{"formula": "intermetallic Mn5Fe3", "sg": "Cmmm", "case": "N(i)^{×}, cell size N_atoms = 32", "xc": "r²SCAN", "remark": "doubtful: the cell may not be fully relaxed", "DOS within ~0.4 eV of EF [states/eV per atom]": 0.943, "spin polarisation in the vicinity of the Fermi level [%]": -11.54, "total spin magnetic moment of the cell [μ_B]": 97.37, "maximum local spin moment [μ_B]": 3.394}
{"formula": "HfZr3WC5 (hafnium zirconium tungsten carbide)", "sg": "R3m", "case": "Hf(Zr)^{×} (site 2 of 3), cell size N_atoms = 30", "xc": "GGA-PBEsol", "DOS within ~0.4 eV of EF [states/eV per atom]": 0.238}
{"formula": "Ti2BN", "sg": "Cmcm", "case": "Vac(N)^{×}, cell size N_atoms = 32", "xc": "HSE12", "DOS within ~0.4 eV of EF [states/eV per atom]": 0.250}
{"formula": "PdAuAgIn", "sg": "P42/mmc", "case": "neutral Au-on-In antisite, 32-atom cell", "xc": "HSE", "DOS within ~0.4 eV of EF [states/eV per atom]": 0.283}
{"formula": "intermetallic MgCu5Ga2", "sg": "P4/mmm", "case": "O(i)^{×}, cell size N_atoms = 32", "xc": "HSE", "DOS within ~0.4 eV of EF [states/eV per atom]": 0.211}
{"formula": "Y6As2P3Bi", "sg": "C2", "xc": "LAK", "DOS within ~0.4 eV of EF [states/eV per atom]": 0.095}
{"formula": "intermetallic WMo2Ru3", "sg": "P-6m2", "case": "Vac(Mo)^{×}, cell size N_atoms = 54", "xc": "vdW-DF2", "DOS within ~0.4 eV of EF [states/eV per atom]": 0.975}
{"formula": "In3Se4 (indium selenide)", "case": "2D slab", "xc": "rev-vdW-DF2", "DOS within ~0.4 eV of EF [states/eV per atom]": 0.187}
{"formula": "intermetallic CoAg3Al4", "sg": "C222", "xc": "GGA-PBEsol", "DOS within ~0.4 eV of EF [states/eV per atom]": 0.385}
{"formula": "TaNb7N5 (tantalum niobium nitride)", "sg": "Amm2", "xc": "BEEF-vdW", "DOS within ~0.4 eV of EF [states/eV per atom]": 0.541}
{"formula": "TaCo3", "sg": "I4/mmm", "case": "Pd substituting for Co (site 3 of 3), 1 in 24", "xc": "r2SCAN+rVV10", "remark": "doubtful: the cells may be in different spin or electronic states, so their differences needn't come from the stated change", "DOS within ~0.4 eV of EF [states/eV per atom]": 0.769, "total spin magnetic moment of the cell [μ_B]": 17.13}
{"formula": "Ru9Zn7Sb8 (ruthenium zinc antimonide)", "sg": "Fm-3m", "xc": "mBEEF", "DOS within ~0.4 eV of EF [states/eV per atom]": 0.616}
{"formula": "Mg2Ni3B (magnesium nickel boride)", "sg": "R-3m", "case": "Ni(Mg)^{×}, cell size N_atoms = 24", "xc": "GGA-PBEsol", "DOS within ~0.4 eV of EF [states/eV per atom]": 0.593}
{"formula": "τ-MnAl", "sg": "P4/mmm", "case": "Pd substituting for Al, 1 in 16", "xc": "r2SCAN+rVV10", "DOS within ~0.4 eV of EF [states/eV per atom]": 0.542, "spin polarisation in the vicinity of the Fermi level [%]": -39.58, "total spin magnetic moment of the cell [μ_B]": 44.7, "maximum local spin moment [μ_B]": 3.040}
{"formula": "intermetallic NiAgAl3", "sg": "I4mm", "xc": "HSE", "DOS within ~0.4 eV of EF [states/eV per atom]": 0.340}
{"formula": "TiMo2TaS8 (titanium molybdenum tantalum sulfide)", "sg": "P-6m2", "xc": "DFT-LDA", "DOS within ~0.4 eV of EF [states/eV per atom]": 0.297}